First-principles data

compound  symmetry  system  method  remark  result
ilmenite-type MgGeO$_{3}$  -  substitutional Al on the Ge site ($\mathrm{Al_{Ge}}$)  r2SCAN with HSE06 band edges  further charges may be stable  unpaired electron count at charge 0 1; unpaired electron count at charge -1 0.00
C40 CrSi2  P6222  As on Si's site  r2SCAN with HSE06 band edges  -  unpaired electron count at charge +1 0.00; unpaired electron count at charge 0 1
rhombohedral ordered In$_{0.5}$Al$_{0.5}$As  R3m, No. 160  native Al interstitial ($\mathrm{Al_{i}}$)  r2SCAN+rVV10 with HSE06 band edges  further charges may be stable  unpaired electron count at charge +3 0.00; unpaired electron count at charge +2 1; unpaired electron count at charge +1 0.00
wurtz-kesterite Cu$_{2}$ZnSiS$_{4}$  -  Si-on-Zn antisite ($\mathrm{Si_{Zn}}$)  r2SCAN with HSE06 band edges  further charges may be stable  unpaired electron count at charge +2 0.00; unpaired electron count at charge 0 0.00; unpaired electron count at charge -2 0.00; unpaired electron count at charge -3 1
orthorhombic S4 Y2 Zn1  Pnma, No. 62  substitutional Li on the Zn site ($\mathrm{Li_{Zn}}$)  r2SCAN with HSE06 band edges  further charges may be stable  unpaired electron count at charge 0 1; unpaired electron count at charge -1 0.00
Ca4Ta2O9  P21/c  Ta vacancy, site 4e at 0.17 0.51 0.34  r2SCAN with HSE06 band edges  -  unpaired electron count at charge +3 2; unpaired electron count at charge +2 1; unpaired electron count at charge +1 0.00; unpaired electron count at charge 0 1; unpaired electron count at charge -1 0.00; unpaired electron count at charge -3 0.00
SrNb2O4  Pbcm  Cl on O's site, site 4d at 0.49 0.65 0.25  r2SCAN with HSE06 band edges  further charges may be stable  unpaired electron count at charge +1 0.00; unpaired electron count at charge 0 1; unpaired electron count at charge -1 0.00
MgZnSn2As4  I-4  Mg on Sn's site, site 2d at 0 0.5 0.75  r2SCAN+rVV10 with HSE06 band edges  further charges may be stable  unpaired electron count at charge -1 1; unpaired electron count at charge -2 0.00
Sr3BiN  Pm-3m  Sr vacancy  r2SCAN+rVV10 with HSE06 band edges  further charges may be stable  unpaired electron count at charge +1 1; unpaired electron count at charge -2 0.00
double perovskite La$_{2}$MgGeO$_{6}$  -  substitutional N on the O site ($\mathrm{N_{O}}$)  r2SCAN with HSE06 band edges  -  unpaired electron count at charge +3 0.00; unpaired electron count at charge +2 1; unpaired electron count at charge +1 0.00; unpaired electron count at charge 0 1; unpaired electron count at charge -1 0.00
t-ZrO$_{2}$  -  Ni interstitial ($\mathrm{Ni_{i}}$)  r2SCAN with HSE06 band edges  further charges may be stable  unpaired electron count at charge +2 2; unpaired electron count at charge +1 1; unpaired electron count at charge 0 0.00
trigonal ordered MgTe$_{0.5}$Se$_{0.5}$  P3m1, No. 156  substitutional Mn on the Mg site ($\mathrm{Mn_{Mg}}$), 1b position, fractional coordinates 1/3, 2/3, 0.46  r2SCAN+rVV10 with HSE06 band edges  -  unpaired electron count at charge +1 4; unpaired electron count at charge 0 5
InGa7As8  F-43m  As on Ga's site, site 24g at 0.0 0.25 0.25  r2SCAN with HSE06 band edges  further charges may be stable  unpaired electron count at charge +1 1; unpaired electron count at charge 0 0.00
tetragonal Ag1 Cu2 P1 S4  I$\bar{4}$2m, No. 121  native S interstitial ($\mathrm{S_{i}}$)  r2SCAN with HSE06 band edges  further charges may be stable  unpaired electron count at charge +1 1; unpaired electron count at charge 0 0.00; unpaired electron count at charge -2 0.00
rhombohedral Dy1 O2 Rb1  R$\bar{3}$m, No. 166  Rb vacancy ($\mathrm{V_{Rb}}$)  r2SCAN with HSE06 band edges  further charges may be stable  unpaired electron count at charge 0 1; unpaired electron count at charge -1 0.00
SrY2O4  Pnma  La on Sr's site  r2SCAN with HSE06 band edges  further charges may be stable  unpaired electron count at charge +1 0.00; unpaired electron count at charge 0 1